(11-20) FeIr₂ surface (No. 164), 6.7 Å film by MGGAC => work function 4.4 eV
(001) Mo₄V surface (No. 12), 8.0 Å film by r2SCAN+SOC => work function 4.0 eV
Mg8Au3Sn2 (Cmmm), (110) surface, 7.6 Å film by TM => work function 3.7 eV
(100) Co₄MnNi₄ surface (No. 139), 14.8 Å film by HSE12 (remark: doubtful) => work function 3.9 eV
(11-20) Co₂Cu₄NiPt surface (No. 156), 5.1 Å film by optB88-vdW => work function 4.5 eV
(111) O₄Pt₃ surface (No. 223), 6.4 Å film by GGA-PBEsol => work function 5.5 eV
FeNiTe (P-3m1), sheet, 2 layers by HSEsol (remark: doubtful: this k-mesh is coarse for a metal) => work function 4.6 eV
Nb8Ru (I4/mmm), (101) surface, 6.1 Å film by HSE => work function 3.6 eV
BaAsF (Cmcm), (001) surface, 8.7 Å film by vdW-DF => work function 2.7 eV
(101) Ga₁₀La₂Ni surface (No. 139), 4.2 Å film by GGA-PBEsol => work function 4.0 eV
(100) BaCaZn surface (No. 129), 9.6 Å film by r²SCAN => work function 2.7 eV
(010) AuCaIn₂ surface (No. 63), 10.8 Å film by r²SCAN => work function 3.2 eV